DFT results

We ran r2SCAN ΔSCF on r2SCAN+rVV10 geometries on a surface Ge atom (bonded to 3 Ge, and to Hf of the adsorbate; 0.3 Å below the adsorbate-free surface's top heavy atom) beside the adsorbed product of the step Hf(NMe2)4 → Hf(NMe2)3* + NMe2* on adsorbate-free Ge(100) with buckled Ge-Ge dimers in a p(2×2) arrangement (surface coverage 0.78 nm⁻²) (remark: its lab check passed, but had no case like this; a 3p hole stands in for the 3d one; the product may have lower forms) and found that its Ge 3d5/2 core ionization energy (relative to the vacuum level of the surface with no adsorbate, calibrated using one experimental peak) is 33.45 eV, its Ge 3d5/2 CLS relative to the substrate component is -0.35 eV, its Ge 3d5/2 core-level shift excluding final-state screening, relative to the same line of the substrate is -0.33 eV and its Ge 3d5/2 core-level shift from the substrate line (final-state part only) is -0.02 eV.
When a surface Ge atom (bonded to H and 3 Si; 0.4 Å below the adsorbate-free surface's top heavy atom) beside reacted H2S (split into SH (on Si) and H (on Ge)) on bare Si0.5Ge0.5(100) in the p(2×2) buckled-dimer reconstruction (surface coverage 0.82 nm⁻²) is calculated with r2SCAN ΔSCF on r2SCAN+rVV10 geometries (remark: its lab check passed, but had no case like this; one random arrangement of the alloy; a 3p hole stands in for the 3d one; other products may be lower), the Ge 3d5/2 core ionization energy (relative to the vacuum level of the surface with no adsorbate, calibrated using one experimental peak) is 34.13 eV, the Ge 3d5/2 CLS relative to the substrate component is 0.21 eV, the Ge 3d5/2 core-level shift excluding final-state screening, relative to the same line of the substrate is 0.01 eV and the Ge 3d5/2 core-level shift from the substrate line (final-state part only) is 0.20 eV.